Crystal; Symmetry; System; Theory; Result
chalcopyrite MgSiAs2; I-42d; +0.8% biaxial strain in the (100) plane; DFT (PBEsol); "E_strain 0.778 meV atom⁻¹; ⟨σ∥⟩ (tension positive) 0.684 GPa"
tetragonal LaRhSn3; No. 107; -; PET-OMAD-S (machine-learned potential); formation enthalpy -0.7 eV per atom